Formula, Symmetry, Functional, Result
VW2Se2S4, P3m1, HSE06, electronic permittivity 11.7; refractive index 3.42; birefringence 1.640; reflectance below the gap 0.299; electronic polarisability 32.5 Å³ per formula unit
zircon-type LuVO4, I41/amd, HSE06, electronic permittivity 3.89; refractive index 1.97; birefringence 0.168; reflectance below the gap 0.107; electronic polarisability 8.96 Å³ per formula unit
GaPO2S2, C2, r2SCAN, electronic permittivity 3.66; ionic permittivity 2.79; refractive index 1.91; birefringence 0.137; reflectance below the gap 0.098; electronic polarisability 12.7 Å³ per formula unit
orthorhombic AgPSe₂, P2₁2₁2₁, r2SCAN and r2SCAN+rVV10, electronic permittivity 7.74; ionic permittivity 1.98; refractive index 2.78; birefringence 0.408; reflectance below the gap 0.222; electronic polarisability 16.9 Å³ per formula unit